transition state of the gas-phase protolysis CoCp2 + HI → CoCpI + CpH, quartet path
functional: ωB97X-D3(BJ)
breaking Co–C bond length: 2.18 Å
Mayer bond order of the breaking Co–C bond: 1.25
breaking H–I bond length: 1.66 Å
Mayer bond order of the breaking H–I bond: 0.81
length of the forming Co–I bond: 3.19 Å
Mayer's bond order for the nascent cobalt-iodine bond: 0.22